First-principles data

[DFT-r2SCAN] MnP-type CrP (Pnma), (001) surface, 8.8 Å film (remark: doubtful): electronic density of states near the Fermi level (within about 0.2 eV) = 1.068 states/eV per atom
[DFT-PBE] rock-salt InSe (#225), (110) surface, slab thickness = 8.4 Å: electronic density of states near the Fermi level (within about 0.2 eV) = 0.202 states/eV per atom
[DFT-PBE] fluorite-type CoSi2 (Fm-3m), (111) surface, 15.5 Å film: electronic density of states near the Fermi level (within about 0.2 eV) = 0.483 states/eV per atom
[DFT-PBEsol] Al (Fm-3m), (001) surface, 22.1 Å film: electronic density of states near the Fermi level (within about 0.2 eV) = 0.392 states/eV per atom